r²SCAN+rVV10 on rescaled rev-vdW-DF2 geometries run on boron incorporated at one Al lattice site 1.1 Å beneath the Al3Ta(110) surface (Al-terminated) (remark: the same calculation in rev-vdW-DF2 missed its lab check on pure metals) finished: substitution energy (B taken from gaseous BH3 minus 3/2 H2, Al returned to solid Al) = 1.17 eV, segregation energy (from the like site 4.0 Å deep, negative if this site is favored) = 0.65 eV
BEEF-vdW on rescaled rev-vdW-DF2 geometries run on Pt in place of one Ni atom 0.3 Å below the Ni/Si-terminated NiSi(111) surface, axes b < a < c (remark: the same calculation in rev-vdW-DF2 missed its lab check on pure metals) finished: substitution energy (Pt taken from solid Pt, Ni returned to ferromagnetic solid Ni) = -0.65 eV, segregation energy (from the like site 4.0 Å deep, negative if this site is favored) = -0.52 eV
r²SCAN+rVV10 on rescaled rev-vdW-DF2 geometries run on one substitutional tantalum atom on the molybdenum sublattice 4.6 Å below the hexagonal MoSi2(10-11) surface terminated by silicon (remark: the same calculation in rev-vdW-DF2 missed its lab check on pure metals) finished: substitution energy (Ta taken from solid Ta, Mo returned to solid Mo) = 0.09 eV
r²SCAN+rVV10 on rescaled rev-vdW-DF2 geometries run on In in place of one Mo atom 2.3 Å below the stepped Mo(321) surface (remark: the same calculation in rev-vdW-DF2 missed its lab check on pure metals) finished: substitution energy (In taken from gaseous InH3 minus 3/2 H2, Mo returned to solid Mo) = -0.90 eV, segregation energy (from the like site 4.0 Å deep, negative if this site is favored) = 0.26 eV
r²SCAN+rVV10 on rescaled rev-vdW-DF2 geometries run on one Ga atom filling a single Ru vacancy 4.2 Å beneath the Al/Ru-terminated (110) facet of RuAl (remark: the same calculation in rev-vdW-DF2 missed its lab check on pure metals; the slab may have a lower magnetic state) finished: substitution energy (Ga taken from gaseous GaH3 minus 3/2 H2, Ru returned to solid Ru) = -1.10 eV
RPBE on rescaled rev-vdW-DF2 geometries run on O substituting for one Ru atom in the first layer of the Ru(10-10) surface, relaxed O position: off-site (remark: the same calculation in rev-vdW-DF2 missed its lab check on pure metals; metastable, as the impurity lies lower away from the site) finished: substitution energy (O taken from gaseous H2O minus H2, Ru returned to solid Ru) = 0.96 eV, segregation energy (from the like site 4.6 Å deep, negative if this site is favored) = -3.04 eV
r²SCAN+rVV10 on rescaled rev-vdW-DF2 geometries run on S in place of one Ir atom 0.6 Å below the Si-terminated IrSi(011) surface, axes b < a < c, S relaxes off the site (remark: the same calculation in rev-vdW-DF2 missed its lab check on pure metals) finished: substitution energy (S taken from gaseous H2S minus H2, Ir returned to solid Ir) = 0.34 eV
BEEF-vdW on rescaled rev-vdW-DF2 geometries run on Pt_Si in PtSi(011) (Si-terminated, top-plane site), b < a < c setting (remark: the same calculation in rev-vdW-DF2 missed its lab check on pure metals) finished: substitution energy (Pt taken from solid Pt, Si returned to solid Si) = 0.97 eV, segregation energy (from the like site 5.1 Å deep, negative if this site is favored) = -0.04 eV